{"compound": "BiCs₃S₄", "space_group": "R3c, rhombohedral", "method": "r²SCAN", "volume [Å³/atom]": 38.3}
{"compound": "LiRhS2", "space_group": "R-3m", "system": "temperature: 300, bands: hse06, carriers: holes, doping: 19", "method": "r2SCAN's bands fitted to HSE06's (with spin-orbit coupling)", "band gap of the bands used, in HSE06 with spin-orbit coupling [eV]": 2.01}
{"compound": "ILuO", "space_group": "P4/nmm, tetragonal", "method": "optB86b-vdW", "density [g/cm³]": 7.76, "energy above competing phases [meV/atom]": -87}
{"compound": "NaBr2", "space_group": "I4/mmm", "method": "r2SCAN+rVV10", "width of the clear window above the lowest plasmon [eV]": 2.88, "width of the hyperbolic range of photon energy [eV]": 4.65, "chroma C*": 0.00, "lightness L*": 67, "redness a*": 0.00, "yellowness b*": 0.00}
{"compound": "BeCuKSe₄Si", "space_group": "Ama2, orthorhombic", "method": "r2SCAN+rVV10", "mean electron effective mass [m_e]": 0.88}
{"compound": "Mo₂Te₆W", "space_group": "P-6m2, hexagonal", "method": "HSE06+D3", "calculated band gap [eV]": 0.95}
{"compound": "Li17Sr6Ni6", "space_group": "Fm-3m", "method": "r²SCAN", "net magnetic moment [μB/atom]": 0.00}
{"compound": "Ge₃Ti₅", "space_group": "P6₃/mcm, hexagonal", "method": "r²SCAN", "logarithmic mean energy of the phonons that couple [meV]": 21.6, "product of λ and the phonons' mean square energy in r2SCAN [meV²]": 163}
{"compound": "NaBiNb2S4", "space_group": "R-3m", "method": "r2SCAN+rVV10, from the Fermi surface", "mean plasma frequency [eV]": 3.89}
{"compound": "FeO", "space_group": "Immm, orthorhombic", "system": "double counting: following, kelvin: 600", "method": "PBEsol+DMFT at 600 K", "magnetic ions' share of the states at the poorer edge of the gap by DMFT, taken as 0 if there is no gap or a wide band sets it [%]": 0.0}
{"compound": "Ag₂As₂Th", "space_group": "R-3m, rhombohedral", "method": "HSE06", "volume [Å³/atom]": 22.4}
{"compound": "AuSbSn", "space_group": "P6₃/mmc, hexagonal", "method": "r²SCAN", "formation energy [eV/atom]": -0.05}
{"compound": "Hg₂Se₃TeW₂", "space_group": "P3m1, trigonal", "method": "r2SCAN+rVV10", "formation energy [eV/atom]": -0.33}
{"compound": "CCl₂HfTi", "space_group": "P2₁/m, monoclinic", "method": "PBEsol", "density [g/cm³]": 5.96, "states at Fermi level [per eV per atom]": 0.31}
{"compound": "HgO₄Si₂", "space_group": "Imma, orthorhombic", "method": "PBE", "remark": "or more", "hole mass in the heaviest direction [mₑ]": 50}
{"compound": "CoScSi", "space_group": "Pnma, orthorhombic", "method": "r2SCAN, for the best-conducting or the mean polarisation", "energy of the lowest plasmon for the best-conducting or the mean polarisation [eV]": 17.81}